First-principles data

compound, system, theory, remark, quadrupole coupling C_Q of ¹¹⁵In [MHz], field-gradient asymmetry η
amorphous In-Zn oxide (In:Zn = 2:1), "In atom (neighbours O at 2.08, 2.14, 2.20, 2.28 and 2.30 Å; H at 1.91 Å; nearest metal Zn at 2.99 Å; 1.91 Å from the defect) at interstitial H (charge -1; as H on metal; nearest metals In at 1.9 Å, In at 2.0 Å, Zn at 2.9 Å, In at 3.1 Å and In at 3.1 Å)", LAK on r²SCAN geometries, "such values missed their lab check, which had only other elements; a learned potential made the glass; usually not the lowest form at this charge", 220, 0.60